Q: What does rev-vdW-DF2 with spin-orbit coupling give for a 6-layer stack of WS2 in AbA CaC BcB CaC AbA BcB stacking (sites lettered from the bottom, anions in capitals) (remark: not checked against measurements)?
A: The change in average atomic-site electrostatic potential from layer 1 to layer 2 (numbered from the bottom up) is 68.4 mV, the change in average atomic-site electrostatic potential from layer 2 to layer 3 (numbered from the bottom up) is 60.3 mV, the change in average atomic-site electrostatic potential from layer 3 to layer 4 (numbered from the bottom up) is -60.2 mV, the change in average atomic-site electrostatic potential from layer 4 to layer 5 (numbered from the bottom up) is -60.8 mV and the change in average atomic-site electrostatic potential from layer 5 to layer 6 (numbered from the bottom up) is -68.4 mV.

Q: What does rev-vdW-DF2 with spin-orbit coupling give for 6L MoS$_2$ (AbA/BcB/CaC/AbA/CaC/AbA) (anion positions in capital letters, lowest atomic plane first) (remark: not checked against measurements)?
A: The change in average atomic-site electrostatic potential from layer 1 to layer 2 (numbered from the bottom up) is -53.0 mV, the change in average atomic-site electrostatic potential from layer 2 to layer 3 (numbered from the bottom up) is -63.2 mV, the change in average atomic-site electrostatic potential from layer 3 to layer 4 (numbered from the bottom up) is -61.6 mV, the change in average atomic-site electrostatic potential from layer 4 to layer 5 (numbered from the bottom up) is 60.1 mV and the change in average atomic-site electrostatic potential from layer 5 to layer 6 (numbered from the bottom up) is -70.2 mV.